Calculated properties

We ran DFT-LDA on SnGaIrEu [Cmc21] and found that its formation energy is -0.66 eV per atom.
When TlP6Br [Pc] is calculated with DFT-LDA, the volume is 22.8 Å³ per atom.
When ordered Zr2.5Ti0.5O [P2221] is calculated with DFT (r2SCAN), the computed band gap is 0.00 eV.
We ran r²SCAN+U on CaMnC2O6 [P21/c] and found that its largest atomic moment is 4.26 μB, its magnetisation is 0.00 T and its lead of parallel spins over the best other order is -6 meV per magnetic atom.
We ran hybrid DFT (HSE06) on Li3As (lithium arsenide) [P63/mmc] and found that its computed least direct gap is 2.51 eV.
We ran r²SCAN+rVV10 on Si2CNF [P3m1] and found that its volume is 11.0 Å³ per atom.
We ran r²SCAN+U+rVV10 on Cs3CoO3I [P21] and found that its volume is 33.0 Å³ per atom.
When vacancy-ordered double perovskite Rb2TeBr6 [Fm-3m] is calculated with rev-vdW-DF2, the formation energy is -1.08 eV per atom.
When Ir2Ni [P4/mmm] is calculated with DFT (r2SCAN), the shear modulus is 162 GPa and the Young's modulus is 417 GPa.
We ran r²SCAN+U fit to orders, mean field on CrFeO3 [R-3] (transition: Curie) and found that its mean-field Curie temperature by the fit to orders is 563 K.
When Al3AsP2 [Cmc21] is calculated with DFT (r2SCAN), the net magnetic moment is 0.00 μB per atom.
When Fe3Mn6Se10 [P2] is calculated with DFT (r2SCAN), the density is 4.48 g/cm³ and the cohesive energy is 3.77 eV/atom.
We ran r²SCAN+U on OsMnO4 [P21/c] and found that its spin polarisation of a current along its best direction is 0.0 %, its largest altermagnetic splitting is 0.00 eV, its mean altermagnetic splitting is 0.000 eV and its lead of the best altermagnetic order over the best other is -30.4 meV per magnetic atom.
We ran DFT (r2SCAN) on Sr2Rh [I4/mcm] and found that its density is 4.97 g/cm³, its cohesive energy is 3.15 eV/atom and its states at Fermi level is 0.63 per eV per atom.
When Pa2NTe2 [P-3m1] is calculated with vdW-DF-cx (remark: the magnetic order is undecided), the largest atomic moment is 0.23 μB, the magnetisation is 0.07 T, the size of the spin polarisation at Fermi level is 23 % and the lead of parallel spins over the best other order is 0.0 meV per magnetic atom.
We ran r²SCAN+U+rVV10 fit to orders, Monte Carlo on V2PdBr6 [P-31m] (transition: Néel) and found that its Néel temperature by the fit to orders is 149 K.